Simulation summary

formula  symmetry  case  theory  remark  result
amorphous Ga2O3  -  O atom (bonded to 3 Ga; 2.76 Å from the defect) at an O vacancy holding one H (charge +1; as H on metal; the missing O was bonded to 3 Ga; nearest metals Ga at 1.7 Å, Ga at 2.0 Å, Ga at 2.0 Å, Ga at 2.9 Å and Ga at 3.1 Å)  r2SCAN  such values missed their lab check; a learned potential made the glass  ¹⁷O C_Q 3.52 MHz; EFG tensor asymmetry 0.58
gaseous MoO2(NEtMe)  -  name: (ethylmethylamido)dioxomolybdenum  binary-encounter-Bethe (BEB) theory on Hartree-Fock orbitals with an ωB97M-V threshold  not checked against measurements; Hartree-Fock's electronic state may differ from DFT's  electron-impact TICS at 10 eV 0.149 Å²; electron-impact TICS at 12 eV 0.415 Å²; electron-impact TICS at 15 eV 1.36 Å²; electron-impact TICS at 20 eV 4.48 Å²; electron-impact TICS at 30 eV 9.61 Å²; electron-impact TICS at 50 eV 14.3 Å²
isolated system of one neutral selenium atom and one neutral xenon atom  -  collision: head-on, energy: CM frame, electronic state: lowest found  scalar-relativistic ωB97M-V  not checked against measurements  r_min(E = 1000 eV) 0.681 Å; r_min(E = 3000 eV) 0.4781 Å
V_O with H and F added, near the amorphous Al2O3/amorphous InGaZn4O7 interface  -  0.1 Å from interface 1 on the amorphous Al2O3 side  r2SCAN  one site in one model; a nearby site is lower; a lower state of another sort isn't counted; a lower structure may be missing; not checked against measurements  binding energy (positive if bound) relative to a free H atom and a free F atom (charge +2 before and after) 8.78 eV; binding energy (positive if bound) relative to a free H atom and a free F atom (Fermi level at the VBM of amorphous InGaZn4O7) 8.78 eV; binding energy (positive if bound) relative to a free H atom and a free F atom (Fermi level at mid-gap of amorphous InGaZn4O7) 8.78 eV; binding energy (positive if bound) relative to a free H atom and a free F atom (Fermi level at the CBM of amorphous InGaZn4O7) 8.78 eV
clean (001) surface of silicon with 2×1 periodicity  -  reaction Si2H6(g) → Si2H5* + H* (dissociative adsorption; Si2H5 goes to the Si atom and H to the As atom) at the two atoms of one dimer (bare Si and bare As), 2.36 nm² surface cell  HSE06-D3(BJ)//r2SCAN+rVV10  r2SCAN+rVV10 missed its lab check on barriers; a lower path may exist; its electronic state is in doubt  Ea (relative to the adsorbed state) 1.20 eV; ΔE‡ measured from the infinitely separated reactants 0.35 eV; barrier for the reverse reaction 1.77 eV; effective energy barrier (largest climb from any state to any later state on the path) 1.20 eV
process IrF2Cl2(g) + e⁻ → IrF2Cl(g) + Cl⁺(g) + 2e⁻  -  -  ωB97M-V//ωB97X-D3(BJ)  not checked against measurements  thermochemical threshold Eth(0 K) 15.40 eV
YAG (Y3Al5O12)  Ia-3d  C on O's site  r2SCAN  -  unpaired electron count at charge -2 0.0
F-atom loss on electron ionization of gaseous HfF3(NH2) (products: HfF2(NH2)⁺ + F + 2 e⁻)  -  -  CCSD(T)//ωB97X-D3(BJ)  not checked against measurements  thermochemical threshold Eth(0 K) 14.12 eV
interstitial N at the coincidence interface of Pnma NiSi(010) with Ta-terminated WC-type TaN(0001)  -  Γ = 1/1.42 atoms/nm², 5:19 interface supercell, twisted by 7.4°, TaN lattice strained 3.5% and -3%  r2SCAN  this method missed its lab check; an idealized interface, with no sites tried inside the TaN; the host has moments that may be an artifact; the conductor would break within itself first  solute-induced change in the work of separation per solute atom in the Rice-Wang model, solute on the NiSi side after fracture (negative = embrittling) 0.54 eV; ΔW_sep (solute on the NiSi fracture surface) 0.06 J/m²
Ti:HfO2 in the non-polar Pbcn phase, 6.25% Ti on cation sites  -  lattice-matched to the polar phase's (001) plane under -3% biaxial strain, own minimum-energy orientation, cation disorder from a single Hf30Ti2O64 SQS  r2SCAN+rVV10  not checked against measurements  film energy relative to the polar orthorhombic phase (Pca2_1) film -28.3 meV per formula unit
clean monoclinic ZrO2(-111) surface  -  C atom (in C4F4; bonded to 2 C, and to Zr of the surface) of reacted hexafluorobutadiene (split into C4F4 (on O and Zr) and 2 × F (on Zr)), at a coverage of 0.75/nm²  r2SCAN+rVV10  other products may be lower  minimum C–C bond length 1.33 Å; d_max(C–C) 1.48 Å; bond length between adsorbate C and surface Zr 2.44 Å; height above the topmost non-hydrogen atom of the adsorbate-free surface 0.9 Å
hexagonal boron nitride  -  Co at the B position  DD-RSH-CAM  this method missed its lab check on levels  300 K emission peak width (FWHM) for capture of a CBM electron by the 0 charge state 0.61 eV
gas-phase ion-pair formation e⁻ + Zr(MeCp)2(OMe) → Zr(MeCp)(OMe)⁺ + MeCp⁻ + e⁻  -  -  PBE0-D3(BJ)//ωB97X-D3(BJ)  not checked against measurements  thermochemical threshold Eth(0 K) 8.34 eV
atomic H adsorbed on Ge(100)-(2×1), with one H on each dimer atom  -  coverage 0.78 per nm²  HSE06-D3//r2SCAN+rVV10  not checked against measurements; at best metastable, as a reacted form is lower in r2SCAN+rVV10; a bond of the surface opens  adsorption energy E_ads (negative = exothermic) -1.28 eV; adsorption energy with respect to 1/2 H2(g) 0.98 eV
reaction H2* → 2 H* on Al/Sc-terminated Al3Sc(111) precovered with 10.3 H per nm²  -  surface cell area 1.16 nm²  rev-vdW-DF2  not checked against measurements  energy of reaction with all species adsorbed separately -0.07 eV
interstitial H atom in a symmetric Mo(110)/amorphous Al2O3/Mo(110) structure  -  1.3 Å from the terminating plane of the electrode at interface 1, density per area 8.9×10¹³ cm⁻²  HSE06  one site in one model; not checked against measurements  formation energy at the metal gate Fermi level, chemical potential from H2 molecules -0.66 eV